First-principles data

The (10-10) face of PdNi (R-3m, no. 166) (6.1 Å thick) was studied in PBEsol, where its surface energy per unit area equals 2.0 J/m².
The (11-20) surface of Y2ScInN4 (R-3m) (6.7 Å film) was studied in PBE (remark: doubtful: it includes the strain energy of another functional's geometry), where its surface energy per unit area equals 1.8 J/m².
The (11-20) face of ordered PbS₀.₅Se₀.₅ (R-3m, no. 166) (10.6 Å thick) was studied in PBEsol, where its surface energy per unit area equals 0.5 J/m².
Within PBE, the (0 1 0) face of PbSiGe₂ (Cm, no. 8) (8.4 Å thick) is found to have a surface energy per unit area of 0.6 J/m².
Within PBEsol, the (0001) surface of corundum-type In2O3 (R-3c) (9.7 Å film) is found to have a surface energy per unit area of 1.2 J/m².
Within PBEsol, the (1 1 0) face of 3C-GaP (9.6 Å thick) is found to have a surface energy per unit area of 0.9 J/m². As measured, it has a surface energy of 0.94 J/m² ((110) face, fracture energy, fracture experiments).
The (1 1 0) face of rock-salt AlN (8.6 Å thick) was studied in PET-OMat-S (machine-learned potential), where its surface energy per unit area equals 3.1 J/m².
Within PET-MAD-S 1.6 (machine-learned potential), the (010) surface of Ta2AsP (Imm2) (3.4 Å film) is found to have a surface energy per unit area of 1.9 J/m².
The (1 1 0) face of Heusler TiRu₂Al (12.8 Å thick) was studied in PBE (remark: doubtful: it includes the strain energy of another functional's geometry), where its surface energy per unit area equals 2.4 J/m².
The (1 1 0) face of FePtNi₂ (Imma, no. 74) (8.5 Å thick) was studied in MACE-MPA-0 (machine-learned potential), where its surface energy per unit area equals 1.8 J/m².
The (1 1 0) face of β-NiAl (8.2 Å thick) was studied in revPBE (remark: doubtful: it includes the strain energy of another functional's geometry), where its surface energy per unit area equals 1.5 J/m².
The (1 0 0) face of TiNiGe (Pnma, no. 62) (12.2 Å thick) was studied in PBEsol (remark: doubtful: it includes the strain energy of another functional's geometry), where its surface energy per unit area equals 2.6 J/m².
The (11-20) face of Sr₂PtAgAs₂ (P-6m2, no. 187) (6.5 Å thick) was studied in PBEsol, where its surface energy per unit area equals 1.0 J/m².
Within MACE-MPA-0 (machine-learned potential), the (1 1 0) face of CrTaO₄ (I4₁md, no. 109) (9.3 Å thick) is found to have a surface energy per unit area of 1.2 J/m².
The (0001) face of Rh₃Si₂ (P-3m1, no. 164) (5.0 Å thick) was studied in PBE (remark: doubtful: it includes the strain energy of another functional's geometry), where its surface energy per unit area equals 1.6 J/m².
Within SevenNet-l3i5 (machine-learned potential), the (11-20) surface of Ga2AsSb (P3m1) (4.2 Å film) is found to have a surface energy per unit area of 0.4 J/m².